Simulation summary

bare (110) face of RuAl, surface Ru atom (bonded to 6 Al and 4 Ru, and to Cl of the adsorbate; 0.1 Å above the adsorbate-free surface's top heavy atom; one of 2 alike) beside reacted SiH2Cl2 (split into ClSi (on Ru), 2 × H (on Ru) and Cl (on Al and Ru)), surface coverage 1.00 nm⁻² by RPBE ΔSCF on r2SCAN+rVV10 geometries (remark: its lab check passed, but had no case like this; other products may be lower) -> core-level Ru 3d5/2 binding-energy shift (relative to the substrate's own line) 0.00 eV